gas-phase dissociative electron attachment e⁻ + MoCpH2 → MoCpH + H⁻ / PBE0-D3(BJ)//ωB97X-D3(BJ) (remark: not checked against measurements; a ground state's spin is unsure) / thermodynamic energy threshold E_thr at 0 K 2.13 eV
bare RuAl (110) substrate, N atom (bonded to 2 Ru and Al of the surface) of reacted NF3 (split into N (on Al and Ru) and 3 × F (on Al and Ru)), surface coverage 1.00 nm⁻² / r²SCAN ΔSCF on r²SCAN+rVV10 geometries (remark: not checked against measurements; other products may be lower) / ΔBE(N 1s) vs. N bonded to 3 F in gas-phase NF3, after adding the work function Φ of the adsorbate-free surface -12.49 eV / initial-state N 1s binding energy shift (vs. N bound to 3 F in gaseous NF3, work function of the adsorbate-free surface added) -6.56 eV / final-state (FS) term of the N 1s CLS (ref. N bound to 3 F in NF3 gas, adsorbate-free surface WF added) -5.93 eV
bare Si(100), with buckled dimers (p(2×2)), surface Si atom (bonded to 3 Si, and to B of the adsorbate; 0.1 Å below the adsorbate-free surface's top heavy atom) beside intact adsorbed BMe3, coverage 0.85 per nm² / HSE06 ΔSCF on r²SCAN+rVV10 geometries (remark: its lab check passed, but had no case like this; at best metastable, as a reacted form is lower) / BE(Si 2p3/2) relative to E_vac of the surface prior to adsorption (single-line experimental calibration) 103.86 eV / Si 2p3/2 binding energy shift relative to the substrate peak -0.43 eV
gas-phase reaction ZnH(NiPr2) → ZnH(NHiPr) + propene / transition-state theory on ωB97M(2)//PBE0-D3(BJ) (remark: not checked against measurements) / log10 of the first-order rate coefficient at the high-pressure limit, in s⁻¹, at 200 °C -16.3 / log10 of the first-order rate coefficient at the high-pressure limit, in s⁻¹, at 300 °C -11.1 / log10 of the first-order rate coefficient at the high-pressure limit, in s⁻¹, at 400 °C -7.4
W-Rh compound WRh3 in P63/mmc, no. 194, cell and coordinates from the r²SCAN meta-GGA / DFT-PBEsol / ρλ along the a axis at constant λ 11.4 ×10⁻¹⁶ Ω m² / c-axis ρ₀λ figure of merit in the constant-mean-free-path approximation 8.27 ×10⁻¹⁶ Ω m² / product of bulk resistivity and electron mean free path ρ_0λ (constant λ, conductivity averaged over directions) 10.1 ×10⁻¹⁶ Ω m²
reaction Me-amd* → CH3CNCH3* + CH3N* on Si-terminated IrSi(011) (axes b < a < c), Me-amd: N,N'-dimethylacetamidinate / rev-vdW-DF2 (remark: not checked against measurements) / energy of reaction with all species adsorbed separately 0.52 eV
cleavage of the Ru(CO)3–CO bond in gas-phase Ru(CO)4 / CCSD(T)//ωB97X-D3(BJ) (remark: not checked against measurements) / BDE at 0 K 1.67 eV
SiH3(NMe2) adsorbed on α-quartz SiO2(0001) with 9.7 geminal silanols per nm², molecularly adsorbed at 0.70 per nm² / r²SCAN+rVV10 / surface deformation energy 0.32 eV / adsorbate preparation energy 0.12 eV / ΔE_int of the deformed adsorbate and slab -1.02 eV / ΔE_c,nl on adsorption (nonlocal dispersion term) -0.26 eV
phenol adsorbed on Si0.5Ge0.5(100)-(2×1), with one H on each dimer atom, coverage 0.82 per nm², intact / rev-vdW-DF2//r²SCAN+rVV10 (remark: not checked against measurements; one random arrangement of the alloy) / adsorption energy (negative if bound) -0.36 eV
Ir cluster with 5 atoms on a free-standing MoS2 single layer containing V_S at one in 16 top S sites, lowest-energy flat-lying configuration / r²SCAN+rVV10 / closest Ir···Ir contact within the cluster 2.46 Å / nearest-neighbour distance to surface S 2.15 Å / Bader charge transfer from the cluster to the support (positive when the cluster loses electrons) 0.08 e / Hirshfeld net spin population N↑ − N↓ of the cluster 0.8 Bohr magnetons / adhesion energy from a single-point free-cluster reference at the supported geometry (positive if bound) 9.46 eV
gas-phase reaction AsCl2(OH) → AsCl2 + OH / r²SCAN-D4//PBE0-D3(BJ) (remark: not checked against measurements) / BDE_298 345.4 kJ/mol
amorphous InGaZnO4 (cooled at 270 K/ps), O atom (bonded to 1 In and 2 Ga; 2.92 Å from the defect) at an O vacancy holding one H (charge +1; as H on metal; the missing O was bonded to 2 In and 1 Ga; nearest metals Ga at 1.9 Å, In at 2.3 Å, In at 2.6 Å, Zn at 2.8 Å and In at 3.1 Å) / HSE06 on r²SCAN geometries (remark: such values missed their lab check; a learned potential made the glass) / nuclear quadrupole coupling constant C_Q of ¹⁷O 4.64 MHz
an O vacancy holding one H in amorphous In-Zn oxide (In:Zn = 5:1), mean over sites / r²SCAN + transition-state theory (remark: a learned potential made the glass; not checked against measurements; only 10 of 21 sites gave a value; in r2SCAN it would probably ionise first at most sites) / log10(rate/s⁻¹) at T = 100 °C, metal-bound H hopping to another metal by the lowest-barrier path, charge +1 -7.8 / log10(rate/s⁻¹) at T = 250 °C, metal-bound H hopping to another metal by the lowest-barrier path, charge +1 -1.8 / log10(rate/s⁻¹) at T = 400 °C, metal-bound H hopping to another metal by the lowest-barrier path, charge +1 1.5
BPSG (Si28B6P4O75 model, Si:B:P = 14:3:2), reaction B-O + H2O → B-OH + H-O of one molecule with one B-O bond, pre-reactive complex at a 1.37 Å bond chosen as representative, in a 138° B–O–Si bridge, with 3 O on the attacked B and 1 B + 1 Si on the leaving O / r²SCAN+rVV10 (remark: the glass is a bond-switching model) / partial charge of the attacked boron from Bader analysis 2.44 e / QTAIM charge of the leaving O atom -1.64 e / Bader charge of the molecule-derived O -1.26 e / atoms-in-molecules (AIM) net charge of the transferred hydrogen 0.63 e
YRuB2 in Pnma, r2SCAN structure, axes b < a < c / HSE06 + Boltzmann transport with a constant relaxation time (remark: the same calculation in r2SCAN missed its lab check on Hall coefficients for a constant mean free path) / weak-field ordinary Hall coefficient at 295 K with the magnetic field along the a axis 6.23 ×10⁻¹⁰ m³/C / ordinary Hall effect (OHE) coefficient in a weak b-axis magnetic field at 295 K (negative for electrons) 8.12 ×10⁻¹⁰ m³/C / initial slope dρ_H/dB of the ordinary Hall resistivity at 295 K for B ∥ c (negative if electron-like) 6.02 ×10⁻¹⁰ m³/C / low-field ordinary Hall constant at 295 K, averaged over field directions (positive if hole-like) 6.79 ×10⁻¹⁰ m³/C
theta-Al2O3, vacancy-assisted diffusion of substitutional silicon on aluminum sites, path: the lowest for long-range travel along one line, charge -2 / DFT (r2SCAN) (remark: not checked against measurements) / migration energy 3.33 eV